- non-crystalline InGaZnO4 formed by cooling at 270 kelvin per picosecond, O atom (bonded to 2 In and 1 Ga; 3.25 Å from the defect) at an O vacancy (charge +2; the missing O was bonded to 3 In and 1 Ga; nearest metals In at 2.2 Å, In at 2.3 Å, Ga at 2.3 Å, In at 2.7 Å and In at 3.4 Å): r²SCAN (remark: such values missed their lab check; a learned potential made the glass; the structure isn't a minimum in HSE06; the sign means little, as η is near 1) quadrupole coupling C_Q of ¹⁷O 3.73 MHz, field-gradient asymmetry η 0.91